DFT results

| Formula | Symmetry | Method | Average DOS within approximately ±0.2 eV of the Fermi level [states/eV per atom] | Voigt–Reuss–Hill shear modulus [GPa] | E_Hill [GPa] | C11 [GPa] | C12 [GPa] | C44 [GPa] |
|---|---|---|---|---|---|---|---|---|
| Sc3TaO | Pm-3m | LDA | 1.130 | 63.94 | 164.3 | 191.7 | 94.90 | 77.05 |